Simulation summary

Task: estimate the rVV10 result for orthorhombic AlB₃N₄ (Amm2, no. 38).
Answer: volume 10 Å³ per atom

Q: What does PBEsol+D3 give for a freestanding sheet of ordered In₀.₅Ga₀.₅S?
A: The mean electron mass is 0.21 electron masses.

Q: What does PBE0 give for ScAlN2 (R-3m)?
A: The theoretical smallest direct gap is 3.437 eV.

Q: What does DFT-PBE give for monoclinic GeO₆Si₂ (C2, no. 5) (remark: doubtful)?
A: The hole mass (harmonic mean over directions) is 3.257 m_e.